According to PBE0-D3(BJ) on r²SCAN+rVV10 geometries, the reaction Si-O + H2O → Si-OH + H-O of one molecule with one Si-O bond in porous organosilicate glass (SiCOH) with two methyl groups to three Si (modelled as Si27C18O45H54) (at one 1.61 Å bond picked for a low transition state, with the attacked Si bonded to 4 O, and the leaving O to 2 Si at an angle of 133° to the bond) (remark: the glass is a bond-switching model) has a computed gap of the cell at Γ (before the molecule comes) of 7.77 eV, a computed gap of the cell at Γ (with the molecule beside it, before it reacts) of 7.63 eV, a computed gap of the cell at Γ (at the transition state) of 7.53 eV and a computed gap of the cell at Γ (in the product) of 7.74 eV.

According to r²SCAN+rVV10, the reaction Si-N + HBr → Si-Br + H-N of one molecule with one Si-N bond in hydrogenated amorphous silicon carbonitride (SiCN:H) with 39% H (modelled as Si36N22C28H54) (at one 1.77 Å bond picked as typical, with the attacked Si bonded to 1 N and 3 C, and the leaving N to 3 Si at angles of 113° and 119° to the bond) (remark: the glass is a bond-switching model) has a computed gap of the cell at Γ (before the molecule comes) of 3.94 eV and a computed gap of the cell at Γ (in the product) of 3.57 eV.

At the r²SCAN+rVV10 level, the reaction Si-F + HBr → Si-Br + HF of one molecule with one Si-F bond in fluorosilicate glass (SiOF) with 7% F (modelled as Si36F8O68) (at one 1.58 Å bond picked for a low product, with the attacked Si bonded to 1 F and 3 O, and the leaving F to 1 Si) (remark: the glass is a bond-switching model) shows a computed gap of the cell at Γ (before the molecule comes) of 6.46 eV, a computed gap of the cell at Γ (with the molecule beside it, before it reacts) of 5.40 eV, a computed gap of the cell at Γ (at the transition state) of 6.06 eV and a computed gap of the cell at Γ (in the product) of 5.99 eV.

According to PBE0-D3(BJ) on r²SCAN+rVV10 geometries, the reaction Si-O + HF → Si-F + H-O of one molecule with one Si-O bond in amorphous Hf2Si2O5N2 (at one 1.68 Å bond picked as typical, with the attacked Si bonded to 2 O and 2 N, and the leaving O to 1 Si and 2 Hf at angles of 92° and 127° to the bond) (remark: a learned potential made the glass; the attacked bond doesn't fully break) has a computed gap of the cell at Γ (in the product) of 5.06 eV.

According to PBE0-D3(BJ) on r²SCAN+rVV10 geometries, the reaction Si-C + HF → Si-F + H-C of one molecule with one Si-C bond in non-crystalline SiC hydrogenated to 42 at.% H (cell formula Si40C44H60) (at one typical 1.89 Å bond of the attacked SiC4 unit, leaving-group C attached to 2 H and 2 Si, its other bonds at 105°, 107° and 115° to this one) (remark: the glass is a bond-switching model) has a computed gap of the cell at Γ (before the molecule comes) of 4.32 eV, a computed gap of the cell at Γ (with the molecule beside it, before it reacts) of 4.34 eV and a computed gap of the cell at Γ (in the product) of 4.24 eV.

At the PBE0-D3(BJ) on r²SCAN+rVV10 geometries level, the reaction P-O + H2 → P-H + H-O of one molecule with one P-O bond in BPSG (Si28B6P4O75 model, Si:B:P = 14:3:2) (one representative bond, r = 1.57 Å, attacked atom P (neighbors O ×4), leaving atom O (neighbors P ×1, Si ×1, bond angle 128°)) (remark: the glass is a bond-switching model; the highest of 2 saddles; the H passes by way of another atom; a higher saddle may lie on the way) shows a computed gap of the cell at Γ (at the transition state) of 6.34 eV.

At the PBE0-D3(BJ) on r²SCAN+rVV10 geometries level, the reaction Si-O + HCl → Si-Cl + H-O of one molecule with one Si-O bond in phosphorus-doped oxide (PSG) with 1 P per 8 Si (Si32P4O74 cell) (for one 1.63 Å Si–O bond selected for low product energy, attacked Si coordinated by 4 O, leaving O by 2 Si, Si–O–Si angle 137°) (remark: the glass is a bond-switching model; the starting state may be no true minimum) shows a computed gap of the cell at Γ (with the molecule beside it, before it reacts) of 7.91 eV.

At the PBE0-D3(BJ) on r²SCAN+rVV10 geometries level, the reaction Si-N + H2 → Si-H + H-N of one molecule with one Si-N bond in Si2N2O glass (for one typical Si–N bond of length 1.75 Å, Si bound to 1 O and 3 N, departing N bound to 3 Si, Si–N–Si angles of 119° and 132° to this bond) (remark: a learned potential made the glass) shows a computed gap of the cell at Γ (before the molecule comes) of 5.38 eV, a computed gap of the cell at Γ (with the molecule beside it, before it reacts) of 5.42 eV and a computed gap of the cell at Γ (in the product) of 5.44 eV.